Simulation summary

crystal & space group & system & lab value & method & remark & result \\
\hline
amorphous Ga$_{2}$O$_{3}$ & - & Ga atom (neighbours O at 1.82, 1.87, 1.87 and 1.89 Å; nearest metal Ga at 2.82 Å; 2.04 Å from the defect) at an O vacancy (charge +1; the missing O was bonded to 3 Ga; nearest metals Ga at 1.9 Å, Ga at 2.0 Å, Ga at 2.2 Å, Ga at 3.1 Å and Ga at 3.3 Å) & - & r2SCAN & a learned potential made the glass; this form is never the stable one in HSE06 & integrated s spin density within the atom's PAW sphere 0.008 electrons; atomic p spin population (PAW sphere) 0.007 electrons; d-projected spin population within the atomic PAW sphere 0.006 electrons \\
MgF$_{2}$(110) & - & reaction Mg(CO)* + 2 F* → Mg vacancy + MgF2(CO)(g) at a top Mg atom (originally bonded to 5 F), in-plane supercell area: 1.58 nm2 & - & HSE06-D3(BJ)//r2SCAN+rVV10 & not checked against measurements & E$_{des}$ of the etch product 6.03 eV \\
the gas-phase reaction Ga(OtBu) → Ga(OH) + Me2C=CH2 & - & - & - & transition-state theory on PBE0-D3(BJ) & not checked against measurements & log10 k$_{uni}$ (s⁻¹) in the high-pressure limit at 200 °C -14.2; log10 k$_{uni}$ (s⁻¹) in the high-pressure limit at 300 °C -9.4; log10 k$_{uni}$ (s⁻¹) in the high-pressure limit at 400 °C -5.9 \\
wurtzite AlN alloyed with Sc at 8.33% of the cation sites & - & (0001) film, ε$_{xx}$ = ε$_{yy}$ = -3%, single SQS cell (Al$_{44}$Sc$_{4}$N$_{48}$), single ferroelectric domain & - & LDA & not checked against measurements & effective piezoelectric coefficient d$_{33}$,f of a clamped film along the film normal 2.99 pm/V \\
single gas-phase pair of neutral Al and Ba atoms & - & lowest-energy state found, with respect to the isolated atoms & - & scalar-relativistic PBE0 & not checked against measurements & interaction potential at an internuclear distance of 0.25 Å 7649.3 eV; interaction potential at an internuclear distance of 0.3 Å 5096.2 eV; interaction potential at an internuclear distance of 0.35 Å 3498.7 eV; interaction potential at an internuclear distance of 0.4 Å 2455.4 eV; interaction potential at an internuclear distance of 0.45 Å 1776.5 eV; interaction potential at an internuclear distance of 0.5 Å 1325.9 eV \\
low-density amorphous structure of InGaZnO$_{4}$ at 5.24 grams per cubic centimetre & - & O atom (bonded to 1 In and 2 Zn at 1.91 to 2.05 Å), quenched structure 1, no defects & - & HSE06 on r2SCAN geometries & such values missed their lab check; a learned potential made the glass; the sign means little, as η is near 1 & ¹⁷O NMR quadrupolar coupling parameter C_Q -4.58 MHz \\
gas-phase reaction TeHF → TeH + F & - & - & - & r2SCAN-D4//PBE0-D3(BJ) & spin-orbit coupling is treated only roughly & bond dissociation energy at 298 K (as an enthalpy) 331.4 kJ mol⁻¹ \\
rutile cell of 16 TiO$_{2}$ formula units with 1 O replaced with N and 1 H inserted interstitially & - & lowest-energy configuration found, relaxed at zero stress, space group Cm, ideal rutile axes a ≤ b, single domain, clamped, 0 K & - & PBEsol & the same calculation in r2SCAN+rVV10 missed its lab check; the rutile cell can't hold a distortion that may lower it; the cell is polar, so this may be a frozen ferroelectric's response; undoped rutile TiO2 comes out much too soft & ⟨ε$_{s}$⟩ 307; static k-value in the a direction 198; static permittivity in the b direction 231; static dielectric constant along c 492 \\
polar orthorhombic ZrO$_{2}$ (space group 29) with cation-site Co at 3.12% and compensating O vacancies on 1.56% of the O sublattice & - & cell relaxed to zero stress, single Zr$_{31}$CoO$_{63}$ SQS, all units switched together through Pbcm, oxygen penetrating the cation planes & - & LDA & not checked against measurements & polarization reversal barrier 122.5 meV per formula unit; energy of the switched state relative to the initial state, with the dopant sites unchanged 0.0 meV per formula unit; c-axis spontaneous polarization, half the polarization change on switching 65.7 μC cm⁻² \\
gaseous NO2 & - & name: nitrogen dioxide & - & ωB97M-V//ωB97X-D3(BJ) & not checked against measurements & vertical ionization energy 11.48 eV; adiabatic IP 9.65 eV; E(neutral) − E(anion) with both at the neutral equilibrium geometry 1.39 eV; vertical detachment energy (VDE) of the anion 2.92 eV \\
AlHMe2 adsorbed on amorphous SiO2 with 4.1 OH per nm² & - & 0.69 intact molecules per nm² & - & ωB97M-V//r2SCAN+rVV10 & the same calculation in r2SCAN+rVV10 missed its lab check; one small patch, and a learned potential made the glass; counts from the monomer, though the vapour can be largely dimers; the surface is metastable, as it has a lower form; at best metastable, as a reacted form is lower in r2SCAN+rVV10 & E$_{ad}$ (negative values indicate attraction to the surface) -1.26 eV \\
the gas-phase ion-pair formation e⁻ + Si(iPr)F3 → Si(iPr)F2⁺ + F⁻ + e⁻ & - & - & - & B2GP-PLYP-D3(BJ)//ωB97X-D3(BJ) & not checked against measurements & thermochemical threshold at 0 K 10.98 eV \\
gas-phase dissociative ionization e⁻ + Zn(OH)(dmap) → Zn(OH) + dmap⁺ (rearranged) + 2 e⁻ & - & dmap: 1-dimethylamino-2-propoxo & - & ωB97M-V//ωB97X-D3(BJ) & not checked against measurements & thermochemical threshold at 0 K 9.01 eV \\
fluorine substituting for oxygen in amorphous indium gallium zinc oxide (In:Ga:Zn = 2:1:2) & - & O position, pre-defect bond distances (Å): 1.88 (Zn), 2.07 (Ga), 2.16 (In), 2.34 (In) & - & HSE06 & a learned potential made the glass; not checked against measurements; one site in one model & transition level ε(+/−) measured down from the CBM -0.58 eV \\
ZrO$_{2}$/SiO$_{2}$/Si(001) & - & Si atom (bonded to 1 H at 1.48 Å, 1 O at 1.66 Å and 2 Si at 2.31 to 2.33 Å; 0.6 Å into the Si from the Si/SiO2 interface at the channel's upper face) in a stack & - & PBEsol ΔSCF on HSE06 geometries & atoms' shifts narrowly missed their lab check; one small model of the interface; the frozen core made Si's shifts 12% too large in test molecules & Si 2p BE shift (reference: mean Si⁰ peak position inside the Si layer) 0.85 eV; Si 2p BE shift due to initial-state effects, relative to the average BE inside the Si 0.24 eV; Si 2p binding-energy shift due to final-state effects (reference: average line inside the silicon) 0.61 eV \\
fcc Rh(111)/Rh(111) interface with 7.1 × 10¹⁴ N atoms/cm² between the two sides & - & sequence given from the bottom, parallel close-packed rows, twinned leads & - & r2SCAN & this method missed its lab check; an idealized interface; it has moments that may be an artifact & work of separation at the weakest cut 2.48 J/m^2 \\
GaN & - & Va$_{\mathrm{Ga}}$-Ge$_{\mathrm{Ga}}$ complex, most stable configuration of each charge state & - & HSE06 & its two charges lie on unlike sites or axes; not checked against measurements & thermodynamic transition level ε(0/-1) relative to the valence band maximum at a hydrostatic volumetric strain of -1.5% 1.508 eV; thermodynamic transition level ε(0/-1) relative to the valence band maximum at a hydrostatic volumetric strain of +1.5% 1.513 eV; ε(0/-1) − E$_{VBM}$ at -2% biaxial (001) strain 1.479 eV; ε(0/-1) − E$_{VBM}$ at +2% biaxial (001) strain 1.410 eV; ε(0/-1) − E$_{VBM}$ for the lowest-energy orientation under [100] uniaxial stress at -1% strain 1.490 eV; ε(0/-1) − E$_{VBM}$ for the lowest-energy orientation under [100] uniaxial stress at +1% strain 1.490 eV \\
o-phase Hf$_{0.5}$Zr$_{0.5}$O$_{2}$(100) on an amorphous SiO$_{2}$ layer & - & Si atom (bonded to 3 O at 1.62 to 1.65 Å and 1 Si at 2.46 Å; 1.3 Å from the defect's centre; 3.6 Å into the amorphous SiO2 from the interface) at an O vacancy (charge 0; 4.6 Å into the amorphous SiO2 from the interface) in a stack & - & r2SCAN ΔSCF on HSE06 geometries & atoms' shifts narrowly missed their lab check; one small model of the interface; the alloy is an ordered stand-in; the frozen core made Si's shifts 12% too large in test molecules & change in the same atom's Si 2p binding energy on introducing the defect -0.52 eV \\
6-atom Ru nucleus on an Ir(111) substrate & - & most stable of the structures adsorbed flat & - & r2SCAN+rVV10 & the program warned about an electronic state & shortest Ru-Ru internuclear distance in the cluster 2.54 Å; shortest bond length to surface Ir 2.52 Å; cluster net charge from Bader analysis 0.90 e; μ$_{spin}$(cluster), Hirshfeld 1.0 μB; binding energy of the cluster to the surface, relative to the free cluster in the same frozen geometry (positive if bound) 18.39 eV \\
cubic PbLi$_{3}$ & Fm$\bar{3}$m, #225 & cell and coordinates from the r²SCAN meta-GGA & - & r2SCAN+SOC + Boltzmann transport with a constant mean free path & the same calculation in r2SCAN missed its lab check & weak-field ordinary Hall coefficient at 295 K 3.21 ×10⁻¹⁰ m³/C \\
In- and Ta-codoped o-ZrO$_{2}$ (Pca2₁), In at 6.25% and Ta at 6.25% of the cation sublattice & - & cell and ions relaxed to zero stress, single Zr$_{28}$In$_{2}$Ta$_{2}$O$_{64}$ SQS cell & - & r2SCAN & not checked against measurements & B$_{H}$ 196 GPa; G$_{H}$ 103 GPa \\
splitting of Si(OH)F$_{2}$–CH$_{3}$ (a cluster mimicking low-k organosilica) at the Si–C bond by F⁻ in water & - & 1 M etchant, 3 more waters treated explicitly, associative channel & - & r2SCAN-D4/SMD//B3LYP-D4 & this method missed its lab check & effective activation Gibbs energy at 25 °C (maximum rise above the lowest preceding minimum, reactants included) 135.7 kJ mol⁻¹; log10 of the Eyring rate constant per bond (s⁻¹) at 25 °C and 1 M etchant -11.0 \\
LiNbO3-type TaLiO$_{3}$ & - & point defect C$_{\mathrm{O}}$ & - & r2SCAN with HSE06 band edges & such peaks were too low in GaN & free-to-bound emission peak (radiative hole capture, initial q = -2) 2.27 eV \\
(2×1) phase of H-covered Si(001) & - & reaction BH3(g) + H* → BH2* + H2(g) (exchange with a surface group; the two bonds swap partners) at a surface Ge atom next to Ge, 2.36 nm² simulation cell & - & RPBE//r2SCAN+rVV10 & not checked against measurements & reaction energy with both reactants and products at infinite separation -0.16 eV \\
bare Ru(0001) & - & reaction HfCl4 → HfCl3* + Cl* at a full inhibitor layer of trimethoxy(propyl)silane (bound by Si(nPr)(OMe)3 → SiC6H15O3* + ½ H2; 1.9 per nm²), less one molecule per cell,, 1.57 nm² cell & - & rev-vdW-DF2//r2SCAN+rVV10 & not checked against measurements & E$_{TS}$ − E(separated reactants) -2.46 eV; E$_{a}$ from the adsorbed state 0.30 eV; change in transition-state energy on inhibition, inhibited minus uninhibited, most favourable site on each surface -0.14 eV; ΔE$_{rxn}$ (separated reactants → adsorbed products) -2.52 eV \\
Pd_2/hydroxylated α-Al$_{2}$O$_{3}$(0001) with 15.3 μ-OH per nm² & - & lowest-energy isomer identified, without surface reaction & - & PBEsol & the same calculation in r2SCAN+rVV10 missed its lab check & island binding energy per atom with respect to well-separated adatoms (> 0 if bound) 0.14 eV; ΔE for detaching one adatom to infinite separation on the surface 0.29 eV; energy per metal atom referenced to the bulk phase of the metal 2.97 eV; E$_{b}$/n relative to isolated gas-phase atoms (positive = bound) 1.47 eV \\
gas-phase reaction LaCp2(SMe) → LaCp2 + SMe & - & - & - & r2SCAN-D4//PBE0-D3(BJ) & not checked against measurements & bond dissociation energy at 298 K (as an enthalpy) 351.1 kJ mol⁻¹ \\
monolayer MoS$_{2}$ with 2.9 F per nm² adsorbed & - & reaction HF(g) → F(surface) + 1/2 H2(g), in-plane supercell area: 1.40 nm2 & - & r2SCAN+rVV10 & not checked against measurements; a rebuilt layer, which a real surface needn't reach; its electronic state is in doubt & integral reaction energy at this coverage, averaged from zero coverage 1.45 eV \\
NiAl & Pm-3m & cleavage on the (100) plane, with a stepped cut in a cell of 2.86 × 5.72 Å & - & RPBE on rescaled r2SCAN geometries & not checked against measurements; may be of another magnetic state & Griffith work of fracture after relaxation (both fracture surfaces together, lowest-energy structure identified by r2SCAN) 4.15 J/m^2 \\
rutile NiF$_{2}$ & P4$_{2}$/mnm, #136 & - & formation enthalpy -651.5 kJ/mol (298 K) & optB88-vdW//rev-vdW-DF2 & not checked against measurements; open d shells are described poorly without a U & E$_{form}$ -1.89 eV/atom \\
aqueous oxidation of the Si-H bond of Si(OH)-H on an edge of a ten-atom cage cut from silicon and capped with H, as on a (100) face (a cluster model of silicon) by H2O2 & - & microsolvated by 3 additional H2O, c(etchant) = 1 mol/L, oxidation in multiple steps & - & LC-ωPBE-D3(BJ)/SMD//B3LYP-D4 & this method missed its lab check & effective activation Gibbs energy at 25 °C (maximum rise above the lowest preceding minimum, reactants included) 139.0 kJ mol⁻¹; log10 of the Eyring rate constant per bond (s⁻¹) at 25 °C and 1 M etchant -11.6 \\
wurtzite Al$_{0.67}$Sc$_{0.33}$N with 4.17% of the anions replaced by As & - & cell and ions relaxed to zero stress, single Al$_{32}$Sc$_{16}$N$_{46}$As$_{2}$ SQS cell & - & r2SCAN & - & static k value perpendicular to the c-axis at fixed strain 10.04; static relative permittivity ε$_{r}$ along c at constant strain 12.86 \\